Computed values

ZrMnPt6 [P4/mmm]
functional: DFT-r2SCAN
magnetic moment at the Mn site: 4.20 Bohr magnetons

Sc₈OS₃ [R3̄m]
functional: DFT-r2SCAN
μ_0M: 0.042 T
spin polarization P at the Fermi energy: -19 %

CuRh₃Hf₄ [I4/mmm]
functional: DFT-r2SCAN
energy width ΔE of the hyperbolic window: 0.00 eV
average interband dielectric loss factor ε″ over the 800–2500 nm band: 45

Bi₄Ba₃O [P2₁/c]
functional: r²SCAN+rVV10
calculated E_g^dir: 0.10 eV
calculated band gap in the presence of spin-orbit coupling: 0.08 eV

Hg₂Cs₂P₂Se₆ [C2/m]
functional: r²SCAN+rVV10
DOS-weighted average of E − E_VBM over occupied Se 4p states: -2.49 eV

CrMg₂SbO₆ [P2₁/m]
functional: r²SCAN+U
conduction-band effective mass: 0.73 m_0

Sn₂CaSrTe₄ [P2/m]
functional: r²SCAN+rVV10
E_f: -1.07 eV/atom

Cr₅P₄O₁₆ [P1̄]
functional: r²SCAN+U shifted to the HSE06 gap
n(0): 1.76
ε_∞: 3.11
refractive index n (λ = 589 nm): 1.80
birefringence Δn at long wavelengths: 0.059
Δn(589 nm): 0.080
V_d: 18

IrSc₆O₁₂ [R3̄]
functional: r²SCAN shifted to the HSE06 gap
ordinary index n_o at 589 nm (E ⊥ c): 2.58
index of refraction along c at a wavelength of 589 nm: 2.65

NaV₃O₁₄S₂ [R32]
functional: r²SCAN shifted to the HSE06 gap
ordinary index n_o at 589 nm (E ⊥ c): 2.21
index of refraction along c at a wavelength of 589 nm: 1.94

Cu₅Pd₅Sr₂ [Pmmm]
functional: DFT-r2SCAN
E_f: -0.37 eV/atom

C₁₂H₈N₂NaO₈P [P1̄]
functional: r²SCAN+rVV10
number of 2p electrons per carbon atom in filled states: 2.8
DOS-weighted average of E − E_VBM over occupied C 2p states: -4.56 eV
number of 3p electrons per phosphorus atom in filled states: 1.1
DOS-weighted average of E − E_VBM over occupied P 3p states: -5.07 eV
number of 2p electrons per oxygen atom in filled states: 4.6
DOS-weighted average of E − E_VBM over occupied O 2p states: -3.19 eV